Simulation summary

r2SCAN+rVV10 run on (101) surface of α-cristobalite SiO2 with a single-silanol density of 4.9 nm⁻², C atom (in C4H15HfN2O3Si; bonded to 3 H and N; C-N 1.45 Å) of the adsorbed product of the step Hf-O-H* + SiH(NMe2)3 → Hf-O-SiH(NMe2)2* + HNMe2 (earlier: HfCl4 binds at O-H and loses Cl as HCl, then H2O replaces the grafted group's Cl with OH, releasing HCl (three times)), coverage = 0.61/nm2 (remark: the product may have lower forms) finished: minimum C–H bond length = 1.09 Å, d_max(C–H) = 1.10 Å, height z (z = 0 at the top heavy atom of the adsorbate-free surface) = 1.2 Å
r2SCAN+rVV10 run on adsorbate-free Mo (110) facet, C atom (in CH3; bonded to 3 H, and to 3 Mo of the surface) of the adsorbed product of the step OMe* → O* + CH3* (earlier: OMe is adsorbed alone), coverage = 0.89/nm2 (remark: the product may have lower forms) finished: minimum C–H bond length = 1.10 Å, d_max(C–H) = 1.12 Å, d_min(C_ads–Mo_surf) = 2.30 Å, largest C(adsorbate)–Mo(surface) bond distance = 2.45 Å, height z (z = 0 at the top heavy atom of the adsorbate-free surface) = 1.8 Å
r2SCAN+rVV10 run on amorphous HfO2 with 6.7 OH per nm², C atom (bonded to 3 H and N; one of 3 alike) of intact adsorbed NMe3, coverage 0.84 per nm² (remark: one small patch, and a learned potential made the glass) finished: minimum C–H bond length = 1.09 Å, d_max(C–H) = 1.10 Å, C-N bond distance = 1.47 Å, height z (z = 0 at the top heavy atom of the adsorbate-free surface) = -1.2 Å
r2SCAN+rVV10 run on clean RuAl(110) surface, C atom (bonded to 3 H and Al, and to Ru of the surface; one of 2 alike) of intact adsorbed AlMe3, coverage = 1.00/nm2 finished: minimum C–H bond length = 1.09 Å, d_max(C–H) = 1.11 Å, C-Al bond distance = 2.13 Å, carbon–ruthenium bond distance to the surface = 2.33 Å, height z (z = 0 at the top heavy atom of the adsorbate-free surface) = 2.5 Å
r2SCAN+rVV10 run on Ru(0001), with a quarter layer of O in hcp hollows (2×2), C atom (bonded to 3 H and Si; C-Si 1.89 Å) of intact adsorbed SiMe3(NEt2), coverage 0.99 per nm² finished: minimum C–H bond length = 1.09 Å, d_max(C–H) = 1.12 Å, height z (z = 0 at the top heavy atom of the adsorbate-free surface) = 1.5 Å